Calculated properties

Crystal & Space group & Case & Theory & Calculated band gap [eV] \\
\hline
Mg1 S1 Sn1 Te1(11-20) surface & R3m & 14.2 Å thick film & DFT-LDA & 0.92 \\
As1 Ta1(110) surface & I4_1md & 4.9 Å thick film & GGA-PBEsol & 0.00 \\